Computed values

crystal	symmetry	case	theory	remark	A_iso(²⁹Si) [MHz]	²⁹Si anisotropic HFCC A_aniso (A∥ = A_iso + 2A_aniso) [MHz]
4H-carborundum	-	Ru_i, 4H polytype, charge +1, spin 1/2, about Cs symmetry, nucleus: Si with 4 C at 1.78 to 2.01 Å and 1 Ru at 2.17 Å, 2.17 Å from the atom with the most spin, mean of 2 alike	r²SCAN on HSE06 geometries	the isotropic part lacks core polarization	-9.83	-6.81
diamond cubic Si	Fd-3m	Au on Si's site next to In on Si's site, charge +1, spin 1/2, about Cs symmetry, nucleus: Si with 3 Si at 2.33 to 2.35 Å and 1 In at 2.54 Å, 6.27 Å from the atom with the most spin	HSE06	the isotropic part lacks core polarization	-13.9	-7.04